Simulation summary

compound; space group; method; density of states within about 0.4 eV of the Fermi level [states/eV per atom]
barium strontium bismuth oxide (Ba2Sr4Bi3O2); I4/mmm; hybrid DFT (HSE06); 0.485